Within r2SCAN, Ta₂Si (P6₃/mmc) is found to have a ρ_calc of 13.40 g cm⁻³, a mean distance to the closest neighbouring atom of 2.650 Å, a cell length a of 4.556 Å, a c-axis lattice parameter of 5.377 Å and an average distance from the Ta site to its first coordination shell of 2.873 Å. When Ta2Si (tetragonal, I4/mcm) is measured, the density is 13.54 g/cm³ (theoretical density). Within r2SCAN+D3(BJ)-ATM, VAuAl (Cmcm) is found to have a net magnetization of 0.86 μB per atom. Pb₄Hg₂S₃Se₃ (C2/m) was studied in HSE06 (remark: doubtful), where its calculated energy band gap equals 0.37 eV. Within PBEsol, Cd₂Zn₃Se₃Te₂ (R3m) (biaxially strained by +1% in the (11-20) plane, cell otherwise fixed) is found to have a lowest zone-centre optic mode frequency (negative when imaginary) of 25.87 cm⁻¹. CuHg2AlSe4 (I-4) was studied in LDA, where its bulk elastic modulus equals 66 GPa. Within HSE06, NaAg₂TlCl₆ (R3) is found to have a calculated lowest direct bandgap of 2.325 eV. Sr₂Ag₆AlGa₃ (P-6m2) was studied in HSE06 (remark: doubtful), where its DOS near E_F (about ±0.4 eV) equals 0.370 states/eV per atom. Within AK13, SbGa₃Se₄S₂ (Cm) (remark: doubtful) is found to have a m_h* (harmonic average over directions) of 1.393 m0. hexagonal WSi2 (P6222) (+1% uniaxial strain along [1-100]) was studied in sX-LDA, where its calculated energy band gap equals 0.22 eV. In experiments on WSi2 (hexagonal, P6222), the band gap is 0.4 eV (film, thermal gap from intrinsic region above 800 K, metastable phase, sheet resistivity vs temperature). thortveitite (Sc₂Si₂O₇) ((001) biaxial strain, ε = -2.4%) was studied in r2SCAN, where its ε(0) equals 9.6. Within HSE06, AgLa₂Y (I-4m2) (lattice fixed to that of MgLa₂Y) (remark: without LO-TO splitting) is found to have a highest phonon wavenumber at q = 0 (without LO–TO splitting) of 109 cm⁻¹. CsRbLi₄Br₆ (C2/m) was studied in PBEsol+D3(BJ), where its average volume per atom equals 26.4 Å³ per atom.